Computed values

formula  space group  case  functional  remark  result
reaction Ta(Cp)* → Ta(cyclo[CCHCHCHCH])* + H* on Si-terminated TaSi2(10-12)  -  -  harmonic transition-state theory on optB88-vdW//rev-vdW-DF2  the same calculation in rev-vdW-DF2 missed its lab check on barriers  log10 k_fwd (s⁻¹) at 200 °C -5.3; log10 k_fwd (s⁻¹) at 300 °C -2.2; log10 k_fwd (s⁻¹) at 400 °C -0.1; 300 °C reverse rate constant per site at unit coverages, log10(k/s⁻¹) 0.0
B1 yttrium arsenide  -  DFT-r2SCAN optimised crystal structure  DFT (r2SCAN)  -  v_F (Fermi-surface average) 6.25 ×10⁵ m/s
gas-phase reaction Ru(C2H5)Cp(CO)2 + cyclo[OSiH2OSiH2OSiH2OSiH2] → Ru(OSiH2OSiH2OSiH2OSiH2CH2CH3)Cp(CO)2  -  second reactant: a molecular model of a siloxane ring of four Si; surface modeled: silica  ωB97M-V//ωB97X-D3(BJ)  not checked against measurements  molar reaction enthalpy Δ_rH at T = 298 K 77.3 kJ/mol; ΔG_rxn (100 °C, 1 bar) 146.4 kJ/mol; ΔG_rxn (200 °C, 1 bar) 165.9 kJ/mol; ΔG_rxn (300 °C, 1 bar) 185.3 kJ/mol; ΔG_rxn (400 °C, 1 bar) 204.7 kJ/mol
gaseous Ga(C5Me5)Me2  -  name: dimethyl(pentamethylcyclopentadienyl)gallium  binary-encounter-Bethe (BEB) theory on Hartree-Fock orbitals with an ωB97M-V threshold  not checked against measurements  Maxwellian EII rate coefficient at kT_e = 2 eV 1.7e-15 m³/s; Maxwellian EII rate coefficient at kT_e = 3 eV 9.5e-15 m³/s; Maxwellian EII rate coefficient at kT_e = 5 eV 5e-14 m³/s; Maxwellian EII rate coefficient at kT_e = 10 eV 2.4e-13 m³/s
the reaction MoF4* → MoF3* + F* on Si-terminated Mo3Si(110)  -  -  harmonic transition-state theory on RPBE//rev-vdW-DF2  -  300 °C reverse rate constant per site at unit coverages, log10(k/s⁻¹) 6.1
a-Al2O3 slab with 7.2 surface OH per nm²  -  MoF6 adsorbed on a full inhibitor layer of ethanol (bound by EtOH + OH* → C2H5O* + H2O; 5.4 per nm²), less one molecule per cell,, 1.11 nm² of surface per supercell  transition-state theory on r²SCAN+rVV10  not checked against measurements; one patch of a glass that a learned potential made; the slab has a lower form; with estimated vibrations  activation energy for molecular desorption from the Arrhenius equation at 400 °C 0.76 eV; log10 of the prefactor of molecular desorption in s⁻¹ at 400 °C 18.3; common logarithm of k_des in s⁻¹ for the molecularly adsorbed species leaving intact at 250 °C 10.9; common logarithm of k_des in s⁻¹ for the molecularly adsorbed species leaving intact at 400 °C 12.6
isolated neutral Si–Lu diatomic system  -  lowest state found, E(AB) − E(A) − E(B)  scalar-relativistic ωB97M-V  not checked against measurements  pair potential V(r) at r = 2 Å 0.213 eV; pair potential V(r) at r = 2.2 Å -1.358 eV
gas-phase protolysis Mo(CH2CHCH2)Cp(CO)2 + N2H4 → Mo(NH2NH)Cp(CO)2 + CH3CHCH2  -  -  transition-state theory with Eckart tunneling on ωB97M-V//ωB97X-D3(BJ)  this method missed its lab check on rates  decadic logarithm of the reaction rate constant in cm³ per molecule per second at 100 °C in the high-pressure limit -30.7; decadic logarithm of the reaction rate constant in cm³ per molecule per second at 200 °C in the high-pressure limit -27.2; decadic logarithm of the reaction rate constant in cm³ per molecule per second at 300 °C in the high-pressure limit -25.0; decadic logarithm of the reaction rate constant in cm³ per molecule per second at 400 °C in the high-pressure limit -23.3
a-HfO2 slab with 6.7 surface OH per nm²  -  reaction O-H* + MoCl5 → O-MoCl4* + HCl, 1.19 nm² surface unit cell, gas-phase pressure of 10 Pa  transition-state theory on rev-vdW-DF2//r²SCAN+rVV10  not checked against measurements; one patch of a glass that a learned potential made; other bonds change too; with estimated vibrations  k_B T² d ln k_des/dT for the gaseous product at 250 °C 0.46 eV; log10 k in s⁻¹ for the product desorption step at 250 °C 12.4
4-atom tungsten cluster on the α-cristobalite SiO2(101) surface functionalized with 4.9 Si-CH3 groups/nm²  -  best structure from the search, no reaction with the substrate  r²SCAN+rVV10  this method missed its lab check; rests on an intact structure that is metastable against reacting with the surface  per-atom dissociation energy of the supported cluster into isolated adatoms 3.33 eV; E_(N−1) + E_1 − E_N (adsorbed clusters and isolated adatom) 5.14 eV
low-density amorphous InGaZnO4 (5.24 g/cm³)  -  O atom (of a hydroxyl; neighbours Ga at 2.00 Å (which has 5 O), In at 2.16 Å (5 O); H at 0.974 Å; 0.97 Å from the defect) at interstitial H (charge -1; as a hydroxyl; nearest metals Ga at 2.5 Å, Ga at 2.7 Å, In at 2.7 Å, Ga at 3.3 Å and Zn at 3.3 Å)  HSE06 on r²SCAN geometries  such values missed their lab check; a learned potential made the glass; metals trap two of the electrons, and in HSE06 such forms are almost never as stable as charge +1; includes a lasting rearrangement of the glass  nuclear quadrupole coupling constant C_Q of ¹⁷O -6.04 MHz; asymmetry parameter of the nuclear quadrupole interaction 0.88
tetragonal (P42/nmc) phase of ZrO2 with cation-site Al on 3.12% of cation sites and anion-site F on 1.56% of anion sites  -  unstressed, disorder represented by a single Zr31AlO63F quasirandom cell  DFT (r2SCAN)  the same calculation in r2SCAN+rVV10 missed its lab check  energy referenced to the polar Pca21 structure 20.0 meV per formula unit
amorphous In-Ga-Zn oxide (In:Ga:Zn = 5:1:3)  -  Zn atom (neighbours O at 1.92, 1.97, 1.98 and 2.17 Å; nearest metal In at 2.91 Å), defect-free, quenched sample 4  HSE06 ΔSCF on r²SCAN geometries  not checked against measurements; a learned potential made the glass  Zn 2p core-level binding energy shift relative to the Zn average in the defect-free film 0.58 eV
antipolar Pbca phase of Hf0.25Zr0.75O2  -  unstressed, disorder represented by a single Zr24Hf8O64 quasirandom cell  HSE06 on r²SCAN+rVV10 geometries  not checked against measurements  energy referenced to the polar Pca21 structure -9.0 meV per formula unit
C diffusion along the Σ5 (310)[001] symmetric tilt grain boundary in bcc Nb  -  -  RPBE  the same calculation in r2SCAN missed its lab check  interstitial C migration energy along [001] 1.36 eV; interstitial C migration energy along [1-30] 1.36 eV
hydroxylated (111) surface of MgO with a bridging OH coverage of 13.1 nm⁻²  -  Si atom (bonded to 4 Cl, and to O of the surface) of intact adsorbed SiCl4, surface concentration Γ = 1.09 nm⁻²  HSE06 ΔSCF on r²SCAN+rVV10 geometries  not checked against measurements; a bond of the surface opens  silicon 2p3/2 core-electron binding energy shift (ΔCEBE) from Si bonded to 4 Cl in gaseous SiCl4 -3.90 eV
disilicon dinitride oxide (Si2N2O)  Cmc21  vacancy–oxygen defect pair (V_{N}–O_{N}), charge 0, atom: Si with 1 O at 1.66 Å, 1 N at 1.80 Å and 2 Si at 2.30 to 2.47 Å, 1.1 Å from the defect  PBEsol ΔSCF on r²SCAN geometries  such values missed their lab check; the frozen core may make Si's shifts 10 to 20% too large  Si 2p binding energy shift with respect to the pristine bulk -0.82 eV
bare Ru(0001)  -  reaction Ru(tmm)(CO)3 → C7H5O3Ru* + H* (by C-H scission; Ru(tmm)(CO)3 = tricarbonyl(trimethylenemethane)ruthenium) at a full inhibitor layer of butanethiol (bound by BuSH → C4H9S* + ½ H2; 5.7 per nm²), 1.57 nm² cell  r²SCAN+rVV10  not checked against measurements; from a constrained structure, not a true saddle; the inhibitors move aside, over an unknown barrier  E_TS − E(separated reactants) 4.40 eV; surface reaction barrier starting from the adsorbed state 4.80 eV; inhibitor-induced shift in transition-state energy (inhibited minus uninhibited surface, each at its best site) 8.03 eV
gas-phase dissociative ionization e⁻ + Ir(MeCp)(cod) → Ir(MeCp)⁺ + cod + 2 e⁻  -  cod: 1,5-cyclooctadiene  ωB97M-V//ωB97X-D3(BJ)  not checked against measurements  thermodynamic threshold (T = 0 K) 11.40 eV
pre-reaction adduct for gas-phase formation of HF and Si(OSiH3)3(OCH2CH3) from CH3CH2OH and SiF(OSiH3)3  -  singlet; second reactant: a molecular model of a fluoride; surface modeled: silica  ωB97M-V//ωB97X-D3(BJ)  not checked against measurements  H − H(separated reactants) at 298 K -33.9 kJ/mol
gas-phase dissociative ionization e⁻ + ZnEt2(OH2) → ZnEt(OH2) + C2H5⁺ + 2 e⁻  -  -  PBE0-D3(BJ)//ωB97X-D3(BJ)  not checked against measurements  thermodynamic threshold (T = 0 K) 10.92 eV
gas-phase reaction CH3CH2SH + cyclo[OSiH2OSiH2] → CH3CH2SSiH2OSiH2OH  -  second reactant: a molecular model of a siloxane ring of two Si; surface modeled: silica  transition-state theory with Eckart tunneling on PW6B95-D3(BJ)//ωB97X-D3(BJ)  not checked against measurements  decadic logarithm of the reaction rate constant in cm³ per molecule per second at 100 °C in the high-pressure limit -25.3; decadic logarithm of the reaction rate constant in cm³ per molecule per second at 200 °C in the high-pressure limit -23.1; decadic logarithm of the reaction rate constant in cm³ per molecule per second at 300 °C in the high-pressure limit -21.6; decadic logarithm of the reaction rate constant in cm³ per molecule per second at 400 °C in the high-pressure limit -20.5
Y2Ni12P7  P-6  r2SCAN structure  PBEsol + Boltzmann transport with a constant mean free path  not checked against measurements  three-axis average of the transverse orbital MR at a field-mean free path product of 100 T nm 2.4 %; three-axis average of the transverse orbital MR at a field-mean free path product of 1000 T nm 82 %; ordinary (orbital) longitudinal magnetoresistance averaged over three axes at a field–mean-free-path product of 100 T nm 1.1 %; ordinary (orbital) longitudinal magnetoresistance averaged over three axes at a field–mean-free-path product of 1000 T nm 22 %
isolated neutral Ne–Ge diatomic system  -  stationary Ge atom bombarded by Ne at the stated lab energy, classical treatment, repulsive wall only, lowest state found  scalar-relativistic r²SCAN  not checked against measurements  stopping cross section due to elastic nuclear collisions at 128 eV 118 eV Å²; stopping cross section due to elastic nuclear collisions at 383 eV 212 eV Å²; stopping cross section due to elastic nuclear collisions at 1278 eV 334 eV Å²; stopping cross section due to elastic nuclear collisions at 3834 eV 454 eV Å²